Compound & System & Method & Remark & Result \\
\hline
Si3H8* dissociation to SiH3SiH2* and SiH3* on the Si-terminated NiSi2(111) surface at a precoverage of 15.6 Ni nm⁻² & 1.15 nm² cell & harmonic transition-state theory on RPBE//rev-vdW-DF2 & the barrier may be far too high, as the path may not begin at the reactant's lowest pose; the saddle is mainly another motion than the bond's breaking & log10 of the backward rate constant in s⁻¹ (300 °C, per site at unit coverages) -1.3; log10 of the reaction probability per collision from the gas (300 °C) 0.0 \\
Nb(110) (clean surface) & ordered monolayer of the thiol C12H26S (R-SH → RS* + ½ H2, R = dodecyl) & rev-vdW-DF2 & not checked against measurements; a small difference, which magnifies errors & reaction energy per added molecule (on going from 3.72 to 4.34 per nm², negative if favourable) -3.8 eV; reaction energy per added molecule (on going from 4.34 to 5.21 per nm², negative if favourable) -2.4 eV \\
amorphous 1:1:2 indium-gallium-zinc oxide & O atom (bonded to 3 In and 1 Zn; 2.68 Å from the defect) at interstitial H (charge -1; as a hydroxyl; nearest metals Zn at 2.4 Å, In at 2.6 Å, In at 2.7 Å, Ga at 2.9 Å and Zn at 2.9 Å) & HSE06 on r2SCAN geometries & such values missed their lab check; a learned potential made the glass; it may ionize in a larger cell; metals trap two of the electrons, and in HSE06 such forms are almost never as stable as charge +1; includes a lasting rearrangement of the glass; the sign means little, as η is near 1 & quadrupole coupling C_Q of ¹⁷O 1.52 MHz \\
a free-standing (001) film of 6 cation layers cut from monoclinic (P21/c) ZrO2 & 2×1 cell, bare, doped with 1 Hf for Zr per 54 Å² cell, dopants in the second cation layer & r2SCAN on r2SCAN+rVV10 geometries & the same calculation in r2SCAN+rVV10 missed its lab check & segregation energy from the film's middle (negative if favorable) -0.025 eV per Hf \\
the reaction SiH2Cl2* → SiHCl2* + H* on Si-terminated CoSi2(111) precovered with 4.0 (Cp) per nm² & 1.49 nm² cell & harmonic transition-state theory on r2SCAN+rVV10//rev-vdW-DF2 & the same calculation in rev-vdW-DF2 missed its lab check on clean surfaces' barriers; the layer has a lower arrangement that the search missed; the layer rearranges into a higher form than its reference, and a lower one may exist & log10 of the forward rate constant in s⁻¹ (200 °C) -0.8; log10 of the forward rate constant in s⁻¹ (300 °C) 1.2; log10 of the forward rate constant in s⁻¹ (400 °C) 2.7; log10 of the reaction probability per collision from the gas (300 °C, if the layer doesn't block it) -10.9 \\
Sc at the Σ17 [001] (530) STGB in Mo (bcc) & substituting for Mo, 1.15 solute atoms per nm² & r2SCAN + Landauer transport & this method missed its lab check on pure metals' clean boundaries; may not be converged & specific resistance added to the clean boundary's 0.055 fΩ m²; specific resistance 0.916 fΩ m²; mean electron reflection probability 52.3 %; Landauer conductance per area 0.5711 ×10¹⁵ S/m² \\
thermal ALD of ZrAl3 on Al-terminated D023-ZrAl3(110) from Zr(N(CH3)2)3Cp, then Al(N(CH3)2)3, then H2 & doses: 10 Pa for 2 s then 100 Pa for 10 s then 100 Pa for 10 s, with 5 s purges & a mean-field microkinetic model on rev-vdW-DF2 (worse than guessing on published processes) & this model missed its lab check; the model has no sink for the precursor's carbon, so any that stays limits growth; saturation is unsure, as dense layers rebuild the surface; the cycles deposit an excess of the co-reactant's metal, with solid AlN favoured; the co-reactant alone keeps depositing its own metal & net Al growth per cycle (400 °C) 5.3 atoms/nm²; net Zr growth per cycle (400 °C) 0.089 atoms/nm² \\
F-terminated Si(110) (one F per surface Si atom) & etch step (*Si)(*SiF)SiF2 + F2(g) → (*Si)SiF3 + *SiF2 (F2 breaking the Si-Si chain bond; once the site has reacted with 1 F2), 1.25 nm² cell & r2SCAN+rVV10 & so low a frequency is only rough & lower bound on the transition state's imaginary frequency 159 cm-1 \\
near-interface Ga vacancy, Al2SiO5 on (0001) GaN & 4.1 Å into the GaN from interface 2, the N face, (000-1), of GaN against Al2SiO5, at a site bonded to 4 N & HISS & one site in one model; the defect moves or rebonds away from this site; not converged with the cell's size; the same calculation in HSE06 missed its lab check & transition level above valence band of GaN (+3/+2) 1.24 eV; transition level above valence band of GaN (+2/0) 1.32 eV \\
non-crystalline Ga-Zn oxide of metal composition Ga:Zn = 1:5 & O atom (bonded to 1 Ga and 3 Zn; 2.43 Å from the defect) at an O vacancy holding one H (charge -1; as H on metal; the missing O was bonded to 1 Ga and 3 Zn; nearest metals Ga at 1.6 Å, Zn at 1.7 Å, Zn at 2.1 Å, Zn at 2.2 Å and Zn at 3.0 Å) & r²SCAN & not checked against measurements; a learned potential made the glass; it may ionize in a larger cell; metals trap two of the electrons, and in HSE06 such forms are almost never as stable as charge +1; without the cell's charged background, about 0.2 eV higher per unit of positive charge; with the core hole its sign may differ & initial-state O 1s binding-energy shift (relative to its element's mean in the defect-free film) 0.26 eV; initial-state O 1s binding-energy shift (relative to the same atom without the defect) -0.26 eV \\
La,Nb co-doped antipolar orthorhombic Pbca HfO2 with 6.25% La and 6.25% Nb on the cation sites & clamped to the polar phase's (001) plane at 0% biaxial strain, in its own lowest orientation, one quasi-random Hf28La2Nb2O64 cell & LDA & not checked against measurements & shortest edge of the pseudocubic cell 4.991 Å; middle edge of the pseudocubic cell 5.017 Å; longest edge of the pseudocubic cell 5.203 Å \\
α-cristobalite SiO2(101) surface with 4.9 single silanol groups per nm² & band of the Si-O stretch of OH bonded to Si (mixed with the motion of the slab's own bonds; bend of OH bonded to Si; the higher in wavenumber of 2 such; 2 modes per cell) at the reacting site before the step O-MoCl4* + BEt3 → O-MoEtCl3* + BEt2Cl (earlier: MoCl5 binds at O-H and loses Cl as HCl), 1.6 nm² cell & PBEsol & - & mean length of the stretching bonds 1.633 Å \\